Simulation summary

formula; symmetry; system; method; net magnetic moment [μB per atom]; observed
CrAg3Te4; P-43m, no. 215; -; GGA-PBEsol; 0.14; -
CoAg; R-3m, no. 166; -; PBEsol+SOC; 0.85; -
V4Nb2MoWTe16; Amm2, no. 38; -; r2SCAN+rVV10; 0.16; -
EuI3O9; P21/c, no. 14; -; GGA-PBEsol; 0.46; -
TbCuC2; Amm2, no. 38; -; PBEsol+U; 1.52; -
Ru2FeAl; Fm-3m, no. 225; moments at tetrahedral angles; GGA-PBEsol; 0.00; -
HfVBr6; P-31m, no. 162; parallel (FM) spin order; rev-vdW-DF2; 0.38; -
Sn2Mn3S3Se2; R3m, no. 160; in the unit cell of Sn2Cd3S3Se2; r²SCAN; 1.48; -
VPt3; Pm-3m; at 1.5 GPa; v2-sregTM; 0.32; VPt3 (Cu3Au type, Pm-3m) at ambient pressure: saturation moment per atom = 0.0253 μB (atomically ordered)
Na3MnCl5; I4/mcm, no. 140; -; r²SCAN; 0.56; -
Nb2CoAl3; Cmmm; -; vdW-DF-C09; 0.08; -
FeCo2Te4; C2/m, no. 12; -; r²SCAN; 0.33; -
Ba2NiO3F; P4/nmm, no. 129; -; HSE; 0.14; -
alpha-Sr2VO4; I4/mmm; -1.5% biaxial strain in the (100) plane; LAK; 0.14; -
Fe2PtCu2Ni2; C2/m, no. 12; -; TM; 1.02; -
Fe3Ni; Pm-3n, no. 223; -; PBEsol+SOC; 2.05; -